Relaxed structures from a DFT study of the gas-phase ligand exchange BBr2CH3 + Al(CH3)3 → BBr(CH3)2 + Al(CH3)2Br

They can include metastable forms and fragments. Learned potentials proposed many of the starting structures.

The products' complex (1 Al, 1 B, 2 Br, 4 C and 12 H atoms, singlet), relaxed in ωB97X-D3(BJ):
20
pbc="F F F"
C 0.085 -1.846 2.24
H 0.098 -2.687 1.533
H -0.791 -1.967 2.899
H 0.986 -1.917 2.873
B 0.035 -0.436 1.543
Br 1.683 -0.356 0.106
Br -1.658 -0.448 0.156
Al -0.03 0.226 -1.533
C -0.084 2.159 -1.713
H 0.786 2.53 -2.282
H -0.081 2.666 -0.735
H -0.99 2.483 -2.252
C -0.014 -1.082 -2.967
H 0.021 -2.113 -2.578
H 0.86 -0.943 -3.626
H -0.915 -0.994 -3.598
C 0.007 0.932 2.322
H 0.905 1.017 2.957
H -0.03 1.814 1.668
H -0.874 0.965 2.986

The reactants' complex (1 Al, 1 B, 2 Br, 4 C and 12 H atoms, singlet), relaxed in ωB97X-D3(BJ):
20
pbc="F F F"
C 0.081 1.478 0.933
H -0.559 0.877 1.623
H 1.128 1.424 1.263
H -0.288 2.486 1.156
B -0.13 1.495 -0.741
Br 1.116 2.931 -1.377
Br -2.072 1.939 -1.067
Al -0.048 -0.572 0.278
C 1.68 -1.318 0.743
H 1.748 -1.507 1.828
H 1.838 -2.289 0.242
H 2.52 -0.661 0.466
C -1.762 -1.413 0.593
H -2.606 -0.799 0.244
H -1.909 -1.611 1.67
H -1.819 -2.39 0.083
C 0.23 0.173 -1.726
H 1.298 -0.074 -1.79
H -0.372 -0.767 -1.729
H -0.072 0.598 -2.691
